We ran DFT-PBEsol on the monoclinic Al$_{2}$Sc$_{3}$N$_{5}$(100) surface in C2/m (4.4-Å-thick slab) and found that its work function is 4.99 eV.
When the (111) surface of NiAg3 in Pm-3m (6.8 Å film) is calculated with DFT-PBE, the work function is 4.73 eV.
We ran optB86b-vdW on the trigonal Al$_{3}$Pt$_{2}$(0001) surface in P$\bar{3}$m1 (15.7-Å-thick slab) and found that its work function is 4.33 eV.
When a sheet of In2GaS4 in P3m1 (2 layers) is calculated with r2SCAN+D4 (remark: doubtful), the work function is 4.03 eV.
We ran DFT-PBEsol on the rutile-type iridium oxide(100) surface (9.0-Å-thick slab) and found that its work function is 6.35 eV.
We ran DFT-r2SCAN on a (010)-oriented surface of orthorhombic titanium monosilicide (TiSi) in Cmmm (4.1-Å-thick slab) and found that its work function is 3.64 eV.
When the (010) surface of GeCSi6 in Cm (9.1 Å film) is calculated with DFT-PBEsol, the work function is 4.89 eV.
When a 2D sheet of tantalum diselenide (TaSe$_{2}$) is calculated with DFT-PBEsol, the work function is 4.71 eV.
When the cubic SnHgNa$_{2}$(110) surface in F$\bar{4}$3m (7.6-Å-thick slab) is calculated with DFT-PBE, the work function is 2.53 eV.
When the (110) face of ScTaGa2As2 in F222 (8.8 Å film) is calculated with DFT-PBEsol, the work function is 4.03 eV.
As measured, Fe (bcc, Im-3m) has a work function of 4.7 eV (photoelectric). We ran DFT-PBE on the hcp iron(0001) surface (5.8-Å-thick slab) (remark: doubtful) and found that its work function is 5.09 eV.
When the (100) surface of Ru2CuAl6 in C2/m (4.2 Å film) is calculated with DFT-r2SCAN, the work function is 3.61 eV.
We ran DFT-PBE on the orthorhombic Fe$_{2}$BaS$_{3}$(110) surface in Cmcm (20.3-Å-thick slab) (remark: doubtful) and found that its work function is 3.38 eV.
We ran DFT-PBEsol on the (100) surface of TiVO4 in Cmmm (9.7 Å film) and found that its work function is 5.93 eV.
When a 2D sheet of monoclinic ReMoSe$_{4}$ in Cm (1 ML) is calculated with PBE+D3(BJ), the work function is 4.31 eV.
When a sheet of SnSTe in P3m1 (4 layers) is calculated with PBE+D3(BJ), the work function is 5.46 eV.
We ran DFT-PBEsol on the hexagonal Al$_{3}$Ir(11$\bar{2}$0) surface in P6$_{3}$/mmc (6.4-Å-thick slab) and found that its work function is 4.59 eV.
When Fe substituting for Mo in a sheet of MoS2 (8.33% Fe) is calculated with DFT (LDA), the work function is 5.09 eV.
We ran r2SCAN+D4 on the tetragonal CaSr(110) surface in P4/mmm (14.4-Å-thick slab) and found that its work function is 2.67 eV.
We ran DFT-PBE on the (11-20) surface of Zr2Co2PSb in R3m (8.3 Å film) and found that its work function is 3.77 eV.
When a (100) thin film of platinum silicide (PtSi) (ca. 11 Å thick, outermost silicon exchanged for germanium) is calculated with DFT-PBEsol, the work function is 4.82 eV.
We ran RPBE on the monoclinic Ti$_{2}$FeS$_{4}$(001) surface in C2/m (10.0-Å-thick slab) (remark: doubtful) and found that its work function is 4.85 eV.
We ran WC on the monoclinic ZnMg$_{2}$(110) surface in C2/c (8.6-Å-thick slab) and found that its work function is 3.55 eV.
When the tetragonal Ga$_{3}$Co$_{2}$Ir(110) surface in P4/mmm (4.1-Å-thick slab) is calculated with DFT-PBEsol, the work function is 4.86 eV.
When the tetragonal Fe$_{2}$KAs$_{2}$(101) surface in I4/mmm (7.1-Å-thick slab) is calculated with DFT-r2SCAN (remark: doubtful), the work function is 3.80 eV.
We ran DFT-PBE on a (100) film of YMnAl (about 10 Å thick (on the ordered crystal's own axes)) and found that its work function is 3.67 eV.
When the (110) surface of NbP in I41md (3.5 Å film) is calculated with DFT-HSE06, the work function is 4.24 eV.
When the monoclinic Al$_{4}$TaTi(100) surface in P2/m (12.1-Å-thick slab) is calculated with DFT-r2SCAN, the work function is 4.15 eV.
When the tetragonal Al$_{2}$CuNi(110) surface in P4/mmm (10.2-Å-thick slab) is calculated with DFT-r2SCAN, the work function is 4.72 eV.
We ran DFT-r2SCAN on the monoclinic IrTiSi$_{2}$(010) surface in P2$_{1}$/m (4.0-Å-thick slab) and found that its work function is 4.92 eV.
We ran DFT-PBEsol on the tetragonal ZrGeSb(100) surface in P4/nmm (3.8-Å-thick slab) and found that its work function is 4.13 eV.
When a (100) thin film of ruthenium(IV) oxide (RuO$_{2}$) (ca. 11 Å thick, outermost oxygen exchanged for selenium) is calculated with RPBE, the work function is 4.94 eV.